Simulation summary

[LAK on r2SCAN geometries] InGaZnO₄ (amorphous), O atom (neighbours Ga at 1.87 Å (which has 3 O), In at 2.04 Å (5 O), In at 2.27 Å (5 O), Zn at 2.31 Å (4 O); 2.82 Å from the defect) at an O vacancy holding one H (charge 0; as H on metal; the missing O was bonded to 3 In and 1 Zn; nearest metals Zn at 1.8 Å, In at 2.2 Å, In at 2.4 Å, In at 2.6 Å and Zn at 3.0 Å) (remark: a learned potential made the glass; it may ionize in a larger cell; this form is never the stable one in HSE06): integrated s spin density within the atom's PAW sphere = 0.009 electrons, np↑ − np↓ within the atomic PAW sphere = 0.073 electrons
[r²SCAN] Si substituting for Cu at the Σ5 (310)[001] symmetric tilt grain boundary in θ-CuAl2, 1.1 solute atoms per nm² (remark: not checked against measurements; may include another fault beside the boundary; the solute's site lies off the boundary plane): ΔE_seg, most stable site, referenced to the like site in bulk CuAl₂ (negative for binding) = -0.03 eV
[GGA-PBEsol] adsorbate-free Ir(111), band of the antisymmetric deformation of CH3 bonded to Pt (mixed with the antisymmetric deformation of CH3 bonded to C; antisymmetric deformation of CH3 bonded to Ir; 5 modes per cell) at the reacting site after the step Pt(MeCp)Me3 → Pt(MeCp)Me2* + Me*, 1.0 nm² per periodic cell (remark: such values missed their lab check in r2SCAN+rVV10; other bonds also changed, which the equation doesn't show; the product may have lower forms): mean harmonic wavenumber weighted by IR intensity = 1381 1/cm
[HSE] alpha-Al₂O₃ (space group R3̄c, rhombohedral), C substitutional on O, total magnetic moment 1 μB for q = +5 and 0 μB for q = +4, metastable configuration at q = +4 (remark: it has rearranged away from the named sites; one charge is never the lowest (negative U); the same atoms are lower as another defect; an unsure charge correction; such barriers missed their lab check, and real ones can be far lower): ΔEb for hole capture, q = +4 (classical, from potential energy curves along the configuration coordinate) = 0.28 eV, Marcus barrier for hole capture in charge state +4 = 0.27 eV